MoSi2(112) surface reaction Si2Cl6* → SiCl2SiCl3* + Cl* (tetragonal structure, Si-terminated slab, 6.5 at./nm² of preadsorbed Cl), slab area 1.24 × 10⁻¹⁴ cm² per cell | rev-vdW-DF2 (remark: the saddle has no imaginary mode on a rigid slab; the surface itself rearranges; the layer rearranges into a higher form than its reference, and a lower one may exist; may include a further rebuilding of the surface; the barrier may be too low, as DFT didn't follow the whole path) | Si-Cl bond length in the transition state (breaking bond) 3.35 angstrom | q_ads(TS), net Bader charge -0.65 e | ZPE correction to the forward barrier -0.03 eV
reaction SiH3Cl* → SiH3* + Cl* on Si-terminated MnP-type RhSi(011) (axes b < a < c) precovered with 8.8 Cl per nm², slab area 1.58 × 10⁻¹⁴ cm² per cell | rev-vdW-DF2 | Si-Cl bond length in the transition state (breaking bond) 2.36 angstrom | rigid-slab imaginary frequency at the first-order saddle point, given as a positive number 217 cm⁻¹ | q_ads(TS), net Bader charge 0.02 e | ZPE correction to the forward barrier -0.04 eV
elementary step Si2Cl6* → SiCl2SiCl3* + Cl* on the Co/Si-terminated CoSi(100) surface precovered by 2.6 Me-amd nm⁻², 1.56 nm² cell, Me-amd: N,N'-dimethylacetamidinate | rev-vdW-DF2 (remark: the saddle has no imaginary mode on a rigid slab) | Si-Cl bond length in the transition state (breaking bond) 2.73 angstrom | q_ads(TS), net Bader charge -0.99 e | ZPE correction to the forward barrier -0.01 eV